r²SCAN+rVV10 run on amorphous Zn2SiO4 network, reaction Zn-O + H2O → Zn-OH + H-O of one molecule with one Zn-O bond, at one 1.9 Å bond picked as typical, with the attacked Zn bonded to 4 O, and the leaving O to 1 Si and 2 Zn at angles of 113° and 119° to the bond, with the molecule beside it, before it reacts (remark: a learned potential made the glass; other bonds change too) finished: Bader charge on Zn at the site of attack = 1.32 e, Bader charge on the leaving O atom = -1.47 e, Bader charge of the oxygen from the molecule = -1.32 e, net Bader charge on the transferring H = 0.66 e